DFT results

Calculations on Li2InAlSe3S (P1) with DFT-PBEsol yield a conduction-band effective mass of 0.27 m_0.
With PBEsol+D3(BJ), we obtain for BAl3P3Sb (Amm2) a conduction-band effective mass of 0.33 m_0.